DFT results

| Formula | Symmetry | Method | Cell volume per atom [Å³/atom] |
|---|---|---|---|
| LaPt2Si2 | P4/nmm | DFT (r2SCAN) | 18 |